Simulation summary

| Formula | Space group | System | Theory | Remark | Result |
|---|---|---|---|---|---|
| K + Tc system (two neutral atoms in free space) | - | lowest of the calculated electronic states | scalar-relativistic r2SCAN | - | energy of the second-lowest electron configuration found relative to the lowest at r = 1.3 Å 0.03 eV; energy of the second-lowest electron configuration found relative to the lowest at r = 1.4 Å 0.03 eV; energy of the second-lowest electron configuration found relative to the lowest at r = 1.5 Å 0.03 eV; energy of the second-lowest electron configuration found relative to the lowest at r = 1.6 Å 0.25 eV; energy of the second-lowest electron configuration found relative to the lowest at r = 1.8 Å 0.37 eV; energy of the second-lowest electron configuration found relative to the lowest at r = 2 Å 0.01 eV |
| substitutional OH at the S site in a freestanding GaS monolayer | - | - | dielectric-dependent range-separated hybrid r2SCAN | such values missed their lab check | charge-state transition level (+/0) referenced to the VBM 2.47 eV; charge-state transition level (+/0) under the CBM 1.83 eV; defect level ε(+1/0) with respect to the vacuum level -4.87 eV; charge-state transition level (0/-) referenced to the VBM 2.67 eV; charge-state transition level (0/-) under the CBM 1.63 eV; defect level ε(0/-1) with respect to the vacuum level -4.67 eV |
| Ga-Zn-O in the amorphous phase (Ga:Zn at. ratio 1:5) | - | Zn atom (bonded to 4 O; 3.20 Å from the defect) at an O vacancy holding two H (charge 0; as two H on metals; the missing O was bonded to 2 Ga and 1 Zn; nearest metals Ga at 1.7 Å, Zn at 1.9 Å, Ga at 2.9 Å, Zn at 3.4 Å and Zn at 3.6 Å) | r2SCAN meta-GGA | not checked against measurements; a learned potential made the glass; includes a lasting rearrangement of the glass; with the core hole its sign may differ | initial-state Zn 1s core-level binding energy shift relative to the Zn average in the defect-free film -0.42 eV; ΔEB(Zn 1s, initial state) with respect to the same site in the defect-free cell -0.43 eV |
| B2H6 adsorbed on amorphous SiO2 with 4.1 Si-CH3 per nm² | - | coverage 0.69 per nm², intact | HSE06-D3//r2SCAN+rVV10 | not checked against measurements; one small patch, and a learned potential made the glass | binding energy to the surface (negative if bound) -0.40 eV |
| W2C | P-31m | migration of the H interstitial, H adjacent to 3 W and 1 C at the highest saddle for diffusion parallel to the (001) plane | r2SCAN meta-GGA | rough, from a coarse k-mesh | defect relaxation volume 2.6 Å^3 |
| RuClBr2⁺ formation from gas-phase RuCl2Br2 (e⁻ + RuCl2Br2 → RuClBr2⁺ + Cl + 2e⁻) | - | - | r2SCAN-D4//ωB97X-D3(BJ) | not checked against measurements; a ground state's spin is unsure | 0 K thermochemical threshold energy 11.59 eV |
| pristine TiN(100) | - | MoO2Cl2 adsorbed on a full inhibitor layer of HCOOH (bound by HCOOH → CHO2* + ½ H2; 5.6 per nm²), 1.78 nm² supercell, gas pressure 10 Pa | transition-state theory on rev-vdW-DF2//r2SCAN+rVV10 | not checked against measurements; with estimated vibrations | log10 of the fractional coverage of physisorbed or chemisorbed intact molecules in equilibrium with the gas at 400 °C, not counting reactions -9.9 |
| gas-phase dissociative electron attachment e⁻ + Sn(allyl)Cl3 → SnCl3 + allyl⁻ | - | - | PBE0-D3(BJ)//ωB97X-D3(BJ) | not checked against measurements | 0 K thermochemical threshold energy 1.70 eV |
| amorphous InGaZnO4 with 6.9 OH/nm² | - | band of the bend of OH bonded to Ga (the higher in wavenumber of 2 such; one mode per cell), supercell cross-section 1.2 nm² | DFT (PBEsol) | not checked against measurements; one small patch, and a learned potential made the glass | IR intensity per cell from the dynamic dipole normal to the surface 22 km/mol |
| clean Rh(111) | - | surface Rh atom (bonded to 9 Rh, and to C of the adsorbate; 0.2 Å above the adsorbate-free surface's top heavy atom; one of 2 alike) beside intact adsorbed aniline, coverage 1.01 × 10¹⁴ cm⁻² | r2SCAN+rVV10 | - | lower end of the Rh–Rh bond-length range 2.68 Å; longest Rh–Rh bond 2.76 Å; length of the Rh-C bond to the adsorbed species 2.20 Å |
| the reaction AlF2I* → AlFI* + F* on Al/Rh-terminated RhAl(110) | - | - | harmonic transition-state theory on optB88-vdW//rev-vdW-DF2 | the same calculation in rev-vdW-DF2 missed its lab check on barriers | log10 of the reactive sticking coefficient at 300 °C 0.0 |
| gas-phase ion-pair dissociation e⁻ + WH2Cl4 → WHCl4⁺ + H⁻ + e⁻ | - | - | ωB97M-V//ωB97X-D3(BJ) | not checked against measurements | 0 K thermochemical threshold energy 9.43 eV |
| H2SO4-aided aqueous reaction of water with the SiO2 model cluster Si(OH)3-OSiH3 that breaks the Si–O bond | - | reactants plus 3 explicit H2O, preformed etchant complex conc. 1 M, associative mechanism | ωB97M-V/SMD//B3LYP-D4 | this method missed its lab check | ΔGRC relative to isolated reactants (T = 25 °C) 16.9 kJ mol⁻¹; free energy of TS1 (Si–O formation with H transfer) relative to the isolated reactants at 25 °C 67.3 kJ mol⁻¹; Gibbs energy change from the separated reactants to the first intermediate (adduct) at 25 °C 62.3 kJ mol⁻¹; G_rel of intermediate 2 (adduct, 25 °C, reference: reactants at infinite separation) 72.7 kJ mol⁻¹; relative free energy of the product complex (PC) at 25 °C, with the sum of the isolated reactants set to zero 36.4 kJ mol⁻¹ |
| hydrogenated amorphous silicon carbonitride (SiCN:H) with 21% H (modelled as Si46N32C26H28) | - | one Kr atom, at one cell's lowest site, centred 2.22 Å from the nearest atom of the undisturbed glass, closest contact Kr to H 2.28 Å, at rest | r2SCAN+rVV10 | the glass is a bond-switching model | maximum guest harmonic frequency in the frozen-host approximation 130 1/cm; rigid-host harmonic frequency ω of guest mode 2 (in descending order of frequency) 110 1/cm; 3rd highest guest harmonic frequency in the frozen-host approximation 80 1/cm |
| AlEt3 adsorbed on hydroxylated anatase TiO2(001), with 4.7 terminal OH per nm² | - | non-dissociative adsorption, θ = 0.78 nm⁻² | ωB97M-V//r2SCAN+rVV10 | not checked against measurements; the real surface's reconstruction is left out; counts from the monomer, though the vapour can be largely dimers | binding energy to the surface (negative if bound) -1.48 eV |
| Si(100)-(2×1), with one H on each dimer atom | - | etch step F2(g) → F (on a further Si) + F (on a further Si), with the surface's Si-Si parted (the first reaction of F2 near the C-Si dimer bond of (*Si)2(*SiH)CH; C in place of the reacting Si atom), 1.18 nm² cell | r2SCAN+rVV10 | - | change in zero-point energy from the separated reactants to the product 0.06 eV |